Computed values

Calculations on Co3Cu5(11-20) [R-3m] (film 6.2 angstroms in thickness) with PBEsol yield a density of states N(E) averaged over approximately EF ± 0.2 eV of 0.837 states/eV per atom and a maximum site-projected spin moment of 1.840 μB.
Calculations on Hf2CoSn(100) [P21/m] (film 5.4 angstroms in thickness) with optB88-vdW yield a density of states N(E) averaged over approximately EF ± 0.2 eV of 0.836 states/eV per atom.